DFT results

## BaPt(PO4)2 (C2/m), electrons
HSE06 + SOC results
Seebeck coefficient (1e+18 cm⁻³ doping, 900 K): -780 μV/K
Seebeck coefficient (1e+19 cm⁻³ doping, 900 K): -582 μV/K
Seebeck coefficient (1e+20 cm⁻³ doping, 900 K): -383 μV/K
Seebeck coefficient (1e+21 cm⁻³ doping, 900 K): -182 μV/K

## orthorhombic KAuS (No. 63), free holes
HSE06 + SOC results
Seebeck coefficient (1e+18 cm⁻³ doping, 900 K): 750 μV/K
Seebeck coefficient (1e+19 cm⁻³ doping, 900 K): 552 μV/K
Seebeck coefficient (1e+20 cm⁻³ doping, 900 K): 357 μV/K
Seebeck coefficient (1e+21 cm⁻³ doping, 900 K): 177 μV/K